Simulation summary

ωB97X-D3(BJ) predicts that gaseous Ge(allyl)2⁺ (doublet, cation of: bis(allyl)germanium) has a vibrational zero-point energy of 3.837 eV.
RPBE + Boltzmann transport gives fluorite-type In<sub>2</sub>Au (remark: the same calculation in r2SCAN missed its lab check) a phonon-limited electron mean free path at 295 K, calculated as ρλ divided by the phonon-limited resistivity of 12.4 nm and a current-weighted electron mean free path at 295 K of 12.9 nm.
a collision-limit estimate on r²SCAN-D4//PBE0-D3(BJ) predicts that the gas-phase reaction ScCl3(PH3) → ScCl3 + PH3 (remark: not checked against measurements) has a log10 k<sub>∞</sub> (s⁻¹), upper bound, 200 °C of 7.2, a log10 k<sub>∞</sub> (s⁻¹), upper bound, 300 °C of 8.9 and a log10 k<sub>∞</sub> (s⁻¹), upper bound, 400 °C of 10.1.
a mean-field microkinetic model on optB88-vdW//rev-vdW-DF2 (worse than guessing on published processes) gives thermal atomic layer deposition of ruthenium on Ru(10-15) with RuCp(CO)2Et followed by O<sub>3</sub> and then H<sub>2</sub> (doses: 10 Pa for 2 s then 100 Pa for 10 s then 100 Pa for 10 s, with 5 s purges) (remark: this model missed its lab check; every site acts as a step edge in the model; the precursor already loosens a ligand as it lands; the model has no sink for the precursor's carbon, so any that stays limits growth; no sign that the precursor is stable) a maximum ALD window temperature in a 50–400 °C scan of 400 °C.
rev-vdW-DF2//r²SCAN+rVV10 predicts that the reaction Si2H6(g) → SiH3* + SiH3* (dissociative adsorption) at two bonded surface atoms (bare Si and bare Si) on H/Si(110) surface, H-covered everywhere but the reaction site (1.25 nm² simulation cell) (remark: r2SCAN+rVV10 missed its lab check on barriers) has an activation barrier relative to the adsorbed state of 0.41 eV, an E<sub>TS</sub> relative to separated reactants of -0.04 eV, a reverse barrier of 2.30 eV and an overall kinetic barrier (largest cumulative energy climb between any state and a later one) of 0.41 eV.
scalar-relativistic PBE0 predicts that a neutral Ne atom interacting with a neutral S atom in vacuum (lowest-lying state found, measured from the free-atom dissociation limit) (remark: not checked against measurements) has an interatomic potential energy U(r) at r = 1.4 Å of 6.225 eV, an interatomic potential energy U(r) at r = 1.5 Å of 4.512 eV, an interatomic potential energy U(r) at r = 1.6 Å of 3.430 eV, an interatomic potential energy U(r) at r = 1.8 Å of 2.333 eV, an interatomic potential energy U(r) at r = 2 Å of 1.209 eV and an interatomic potential energy U(r) at r = 2.2 Å of 0.586 eV.
optB88-vdW//r²SCAN+rVV10 predicts that the reaction O-H* + Hf(MeCp)2Me(OMe) → O-Hf(MeCp)2(OMe)* + CH4 (Hf(MeCp)2Me(OMe) = methoxo(methyl)bis(methylcyclopentadienyl)hafnium) on β-Si<sub>3</sub>N<sub>4</sub>(0001) surface with OH and NH densities of 6.0 and 6.0 nm⁻², respectively (1.50 nm² periodic slab model) (remark: not checked against measurements; the slab has a lower form) has a reaction energy to the adsorbed products, relative to the separated reactants of -2.76 eV, a ΔE<sub>r</sub> for non-interacting reactants going to non-interacting products of -2.51 eV, a reaction energy between isolated reactants and isolated products, surface annealed of -2.60 eV and a product desorption energy of 0.25 eV.
HSE06-D3//r²SCAN+rVV10 predicts that clean amorphous HfO<sub>2</sub> with adsorbed NH<sub>3</sub> (molecular adsorption, coverage 0.84 nm⁻²) (remark: not checked against measurements; one small patch, and a learned potential made the glass) has an adsorption energy, negative when adsorption is favourable of -1.85 eV.
ωB97X-D3(BJ) predicts that gaseous Ru(allyl)I⁻ (doublet, anion of: (allyl)iodoruthenium) has a vibrational zero-point energy of 1.903 eV.
r2SCAN predicts that β-Ga2O3 (C2/m) with Ti on 2.5% of the Ga sites (9.5×10²⁰ cm⁻³) (periodic array of neutral dopants, site beside 6 O, at the undoped r2SCAN lattice, no spin-orbit coupling) (remark: not checked against measurements; dopant states pin the Fermi level, so the carrier count is an estimate) has a mean energy of the lowest minority-spin Ti d level in the conduction band (above the valence band edge) of 5.04 eV, a bottom of the lowest minority-spin Ti d level in the conduction band (above the valence band edge) of 4.91 eV, a top of the lowest minority-spin Ti d level in the conduction band (above the valence band edge) of 5.14 eV, a filling of the lowest minority-spin Ti d level in the conduction band of 0.0 % and a share on Ti of the lowest minority-spin Ti d level in the conduction band of 76 %.
B3LYP-D4/C-PCM gives the aqueous cleavage of the Si-C bond of Si(CH2SiH3)(OH)2-CH2SiH3 (a cluster model of SiC or SiCO) by water (3 further explicit waters, in pure water, direct path with no adduct) (remark: this method missed its lab check) a free energy rise between the two structures that determine the ωB97M-V barrier (25 °C) of 197.6 kJ mol⁻¹.
r²SCAN+rVV10 predicts that atomic H adsorbed on bare hexagonal La2O3(0001) (surface concentration 0.83E14 cm-2) has a distortion energy of the surface on adsorption of 1.23 eV, a ΔE<sub>int</sub> of the deformed adsorbate and slab of -2.04 eV, a non-local van der Waals contribution to the adsorption energy of -0.07 eV, a change in zero-point energy upon adsorption of 0.28 eV and a top harmonic vibrational wavenumber of the adsorbate of 3555 cm⁻¹.
r²SCAN+rVV10//rev-vdW-DF2 predicts that the reaction Rh(acac)(cod)(g) + 63/2 O3(g) → Rh(s) + 11 CO2(g) + 2 CO(g) + 63/2 O2(g) + 19/2 H2O(g) (acac: acetylacetonate, cod: 1,5-cyclooctadiene) (remark: this method missed its lab check, putting depositions too far uphill) has a reaction energy from total electronic energies of -118.54 eV, a reaction Gibbs energy at 200 °C with all gaseous species at partial pressures of 1 bar of -133.49 eV, a reaction Gibbs energy at 300 °C with all gaseous species at partial pressures of 1 bar of -136.67 eV and a reaction Gibbs energy at 400 °C with all gaseous species at partial pressures of 1 bar of -139.77 eV.
LAK ΔSCF on r²SCAN geometries predicts that an O atom (neighbours Zn at 1.94 Å (which has 4 O), Ga at 2.06 Å (5 O), Zn at 2.12 Å (5 O), In at 2.30 Å (5 O); 3.25 Å from the defect) at an O vacancy (charge 0; the missing O was bonded to 3 In and 1 Zn; nearest metals In at 1.8 Å, Zn at 1.8 Å, In at 2.5 Å, In at 3.1 Å and Zn at 3.6 Å) in amorphous indium gallium zinc oxide with an atomic ratio of In:Ga:Zn = 4:2:3 (remark: not checked against measurements; a learned potential made the glass) has an O 1s XPS binding energy shift vs. the mean over O atoms in the defect-free film of -0.30 eV.
LDA gives sphalerite-structure ZnO:Mg (16.7 at.% of cations) (zero external stress, random alloy modelled by one Zn<sub>40</sub>Mg<sub>8</sub>O<sub>48</sub> SQS) (remark: not checked against measurements) a unit-cell parameter a of 4.494 Å.
CCSD(T)//ωB97X-D3(BJ) gives the gas-phase ion-pair formation e⁻ + GaH2(OSiMe3) → GaH2⁺ + OSiMe3⁻ + e⁻ (remark: not checked against measurements) a thermochemical onset at 0 K of 8.87 eV.
HSE06 gives Sb at the Y position in cubic Y<sub>2</sub>O<sub>3</sub> (substitutional site 8a, coordination number 6 with O ligands, mean bond length at the site 2.28 Å) (remark: the host's gap may be too narrow) an E(+2/0) - E<sub>VBM</sub> of 3.13 eV, an E<sub>CBM</sub> - E(+2/0) of 2.52 eV, an E(0/-2) - E<sub>VBM</sub> of 4.60 eV and an E<sub>CBM</sub> - E(0/-2) of 1.06 eV.
rev-vdW-DF2//r²SCAN+rVV10 gives the H<sub>2</sub>O + bare diamond(100)-(2×1) symmetric-dimer system (coverage 0.99 per nm², reacted: split into OH (on C) and H (on C), 1 O-H bond opened) (remark: the same calculation in r2SCAN+rVV10 missed its lab check; other products may be lower) an adsorption energy with surface reaction, referenced to the gas-phase molecule (exothermic negative) of -3.09 eV.
r²SCAN+rVV10 predicts that Gd- and F-doped o-ZrO<sub>2</sub> (Pca2₁), Gd on 3.12% of cation sites and F on 1.56% of anion sites (0 GPa, one Zr<sub>31</sub>GdO<sub>63</sub>F quasirandom supercell, lowest of the unconstrained ferroelectric switching paths found, 32 formula units) (remark: not checked against measurements; its saddle is one of uniform reversal) has a ferroelectric switching barrier of 39.3 meV per formula unit.
optB86b-vdW on r²SCAN geometries predicts that dissolved Ru in TaC (Fm-3m) (rich limits set by the pure elements or spontaneous vacancies, ignoring other compounds) (remark: not checked against measurements) has an equilibrium interstitial diffusion activation energy Q in the Ta-rich limit, measured from its lowest-energy site of 7.63 eV and an equilibrium interstitial diffusion activation energy Q in the C-rich limit, measured from its lowest-energy site of 8.23 eV.
transition-state theory on RPBE with r²SCAN+rVV10's prefactor predicts that a single Co adatom at an A step (with a square microfacet) of Cu(111) (remark: the same calculation in r2SCAN+rVV10 missed its lab check on barriers; only a scale, as the barrier is under 3 kT) has a single-path rate of terrace migration by hopping at 25 °C of 3.1e+11 s⁻¹, a single-path rate of terrace migration by hopping at 100 °C of 4.4e+11 s⁻¹, a single-path rate of terrace migration by hopping at 250 °C of 6.4e+11 s⁻¹ and a single-path rate of terrace migration by hopping at 400 °C of 7.8e+11 s⁻¹.
HSE06 ΔSCF predicts that a Si atom (bonded to 4 O at 1.60 to 1.63 Å; 6.0 Å into the amorphous SiO2 from the interface) in a stack of SiO2 on Si(111) (remark: atoms' shifts narrowly missed their lab check; one small model of the interface; the frozen core made Si's shifts 12% too large in test molecules; includes this model's interface dipole) has a ΔE<sub>B</sub>(Si 2p) referenced to the average line position inside the silicon of 3.68 eV.
transition-state theory on optB88-vdW//r²SCAN+rVV10 predicts that the reaction [C11H19O2]* + Hf(NMe2)4 → NMe2* + [C11H19O2]Hf(NMe2)3* (Hf(NMe2)4 = tetrakis(dimethylamido)hafnium) at a full inhibitor layer of 2,2,6,6-tetramethyl-3,5-heptanedione (enol) (bound by Hthd + OH* → C11H19O2* + H2O; 1.4 per nm²), less one molecule per cell, on OH-terminated amorphous SiO<sub>2</sub> (4.1 OH nm⁻²) (1.45 nm² slab cell, gas phase at 10 Pa) (remark: not checked against measurements; from a constrained structure, not a true saddle; one patch of a glass that a learned potential made; the product can fall back, so it assumes a further step that takes 1 s; the slab has a lower form; with estimated vibrations) has a log₁₀ of the net reaction rate per surface site (s⁻¹) at 150 °C, side reactions ignored of -27.8, a log₁₀ of the net reaction rate per surface site (s⁻¹) at 250 °C, side reactions ignored of -26.0 and a log₁₀ of the net reaction rate per surface site (s⁻¹) at 350 °C, side reactions ignored of -24.8.
r2SCAN predicts that the Sn-decorated Σ5 (210)[001] symmetric tilt grain boundary in bcc Mo (areal solute density 1.13 atoms/nm²) (remark: this method missed its lab check) has an E<sub>seg</sub> at the most stable site (reference: most stable site in bulk Mo, negative = bound) of -0.92 eV.